DFT results

According to PET-OMAD-S (machine-learned potential), wurtzite cadmium telluride has a bulk modulus B0 of 40 GPa. As measured, CdTe (zincblende, F-43m) has a bulk modulus of 42 GPa. At the SCAN+rVV10 level, Ge substituting for As in CuGa3As2Se2 (P-4m2) (1 in 8) (remark: doubtful: it includes the strain energy of another functional's geometry) shows an energy of substitution of 0.90 eV. According to optPBE-vdW, the (10-11) surface of Nb3W2Mo2 (R-3m) (11.5 Å film) has a work function of 4.27 eV. At the vdW-DF2 level, a Cu-for-Si substitution in SiN2 (Pa-3, cubic) (1 in 8) shows an energy of substitution of 4.66 eV. According to PET-OMat-S+D3(BJ) (machine-learned potential), MgCdZn2TeSe3 (Pm) has a ΔHf of -0.65 eV/atom. According to HSE, a slab model of the (100) surface of LaAuGaAl2 (about 9 Å thick ({100} on the underlying tetragonal axes), with Zn for the outermost Al) has a work function of 3.74 eV. At the r²SCAN level, CrAl7 (Fm-3m, cubic) shows an a-axis length of 7.926 Å. According to HISS, Fe2Ge (I4/mmm, tetragonal) has an average DOS within approximately ±0.2 eV of the Fermi level of 0.286 states/eV per atom, a spin polarisation in the vicinity of the Fermi level of -23.57 % and a maximum site-projected spin moment of 3.059 Bohr magnetons. According to HSE, a Sb-for-Si substitution in HfGeSiN4 (I212121, orthorhombic) (1 in 4) has a calculated width of the largest electronic gap close to EF of 1.877 eV and a calculated E_gap (HOMO-LUMO) of 0.000 eV. At the GGA-PBEsol level, the (101) facet of Cu2ZnCl4 (I-42m, tetragonal) (14.2 Å film) shows an EA of 4.04 eV. At the rev-vdW-DF2 level, MoReS4 (C2/m, monoclinic) shows an average DOS within approximately ±0.4 eV of the Fermi level of 0.431 states/eV per atom. According to GGA-PBEsol, a (100) film of Pt4NiCu5 (about 13 Å thick (on the ordered crystal's own axes)) has a work function of 5.04 eV. At the HSE level, Ba substituting for Sr in SrIrIn2 (Cmcm) (1 in 8) shows an average DOS within approximately ±0.4 eV of the Fermi level of 0.402 states/eV per atom. At the GGA-PBEsol level, a neutral missing Ge atom (next to 2 Ge and 2 Sn) in SnGe3 (Pmm2, orthorhombic) (32-atom cell) shows an average DOS within approximately ±0.4 eV of the Fermi level of 0.211 states/eV per atom. At the PBEsol+D3 level, the (010) facet of CdSiPAs (Cc, monoclinic) (8.1 Å film) (remark: doubtful: it includes the strain energy of another functional's geometry) shows a specific surface energy of 0.90 J m⁻². According to GGA-PBEsol, SrMgZnGe2 (F222, orthorhombic) has an a-axis length of 6.184 Å, a b of 6.187 Å, a c-axis length of 11.13 Å, a crystal density of 5.029 g/cm³, a mean nearest-neighbour distance of 2.750 Å and a mean Sr–neighbor distance (16 nearest neighbors) of 3.442 Å. According to r2SCAN+D3(BJ), Al2GaS3 (C2/m) has an effective mass of electrons of 0.78 m_0. According to TM, a S-for-N substitution (site 3 of 3) in AlB3N3As (Pm, monoclinic) (1 in 12) has an average DOS within approximately ±0.4 eV of the Fermi level of 0.182 states/eV per atom. At the HSE level, an As-for-S substitution (next to 4 Cd) in Cd3ZnS2Te2 (Pm, monoclinic) (1 in 8) shows a calculated width of the largest electronic gap close to EF of 1.408 eV and a calculated E_gap (HOMO-LUMO) of 0.000 eV. At the HSE level, a slab model of the (10-10) surface of TaCrAlC (about 8 Å thick (on the ordered crystal's own axes)) shows an average DOS within approximately ±0.2 eV of the Fermi level of 0.298 states/eV per atom, a spin polarisation in the vicinity of the Fermi level of 10.34 % and a maximum site-projected spin moment of 2.817 Bohr magnetons. At the r2SCAN+rVV10 level, a Zn-for-Fe substitution in LiLa2FeO6 (R-3, rhombohedral) (1 in 4) (remark: not the ground state) shows a cell spin magnetic moment of 12 Bohr magnetons and a maximum site-projected spin moment of 2.434 Bohr magnetons. According to OFR2, a Sb-for-Sn substitution in TiSnPt2Se8 (P3m1, trigonal) (1 in 4) has an average DOS within approximately ±0.4 eV of the Fermi level of 0.255 states/eV per atom. At the r²SCAN level, the (0001) facet of titanium digermanide (P6222, hexagonal) (11.3 Å film) shows a work function of 4.10 eV. At the TM level, strontium metatantalate (P-31m, trigonal) shows a calculated minimum direct band gap of 4.545 eV. As measured, SrTa2O6 (orthorhombic, Pnma) has a band gap of 4.4 eV.